- Sr3Sc4O9 (space group R3): r2SCAN, an upper bound stabilisation energy of the polar phase relative to the non-polar reference 0.1 meV/atom, polarization switching barrier 0.1 meV/atom
- AgInSnSe2S2 (space group Imma), neutral Ag-site vacancy, Ag-rich: r2SCAN+rVV10 defect formation enthalpy ΔHf 1.29 eV
- LiNiSi2O6 clinopyroxene (space group P21/c): r2SCAN+U calculated density 3.64 g cm⁻³, E_hull (compound itself excluded from the hull) 66 meV/atom
- SnGe4Si5 (space group I-4), (1 1 2) facet: r²SCAN surface energy per unit area 1.27 J/m^2